At the RPBE on r²SCAN geometries level, Re_Ta substitutional defect in amorphous Ta₅₀Si₂₀N₃₀ (sample mean, one value per site) (remark: not checked against measurements; a learned potential made the glass; only 2 sites gave a value; sites were chosen for an easy hop of the host's atom) shows a binding energy with an adjacent tantalum vacancy, positive when binding is favorable of -0.11 eV and an excess activation energy of vacancy-mediated hopping over Ta's own (hop barrier difference less vacancy binding) of -0.25 eV.